First-principles data

Li4GeSiS6 in Cm, Mg_Li (site 2 of 2), 1 out of 12 / PBE / net spin moment of the cell: 1 μB / largest spin moment on one atom: 0.154 μB